DFT results

Within PET-OMat-S (machine-learned potential), monoclinic MgZnPb4Sn2Se4S4 (space group Pm) (remark: doubtful: the cell and its end members may not have kept one structure) is found to have a ΔH_mix relative to MgPb2SnSe2S2 (P21/m) and ZnPb2SnSe2S2 (P21/m) of 12.25 meV/atom.